PBEsol on HSE06 geometries run on zinc-blende GaAs in F-43m, vacancy of Ga, charge -2, spin 1/2, about C3v symmetry, nucleus: As with 3 Ga at 2.45 to 2.46 Å, with the most spin (remark: sensitive to the k-mesh; the isotropic part lacks core polarization; in a test radical the isotropic part was over 25% off the all-electron value) finished: isotropic part of the ⁷⁵As hyperfine interaction = 260 MHz, ⁷⁵As dipolar hyperfine coupling A_dip (A∥ = A_iso + 2A_dip) = 112 MHz